Computed values

crystal & symmetry & theory & electronic DOS in a window of about ±0.2 eV centered on the Fermi energy [states/eV per atom] \\
\hline
Nb₅Al₂C₃ & R3̄m & PBEsol & 0.304 \\